crystal	space group	case	functional	remark	result
GaBN₂	Aem2	in the unit cell of AlBN₂	rev-vdW-DF2	doubtful	hole mass (harmonic mean over directions) 1.104 m_e
In2O3	Cmc21	+1.5% biaxial strain in the (001) plane	DFT (r2SCAN)	doubtful	hole mass (harmonic mean over directions) 2.675 m_e
intermetallic Fe₂AgAl₃	P4/mmm	-	optPBE-vdW	-	net magnetic moment 0.11 μB/atom
Cd2Hg3S5	R3m	+2.4% uniaxial strain along [1-100]	DFT-PBEsol	-	energy relative to the unstrained cell 2.050 meV/atom; uniaxial stress, positive in tension 1.175 GPa
Fe4Ir2GaSn	P-4m2	on the lattice of Fe4Ir2GaGe	HSEsol	-	calculated band gap 0.00 eV
HgGeS	P3m1	-	DFT (r2SCAN)	doubtful: it includes the strain energy of another functional's geometry	formation energy -0.13 eV/atom
intermetallic USn	R3̄m	-	DFT (LDA)	-	density of states within about 0.2 eV of the Fermi level 2.468 states/eV per atom; mean Fermi velocity 2.178 10⁵ m/s; spin polarisation near the Fermi level 45.17 %; largest spin moment on one atom 1.488 μB
VBSbO	P4/nmm	-	DFT (r2SCAN)	-	net magnetic moment 0.70 μB/atom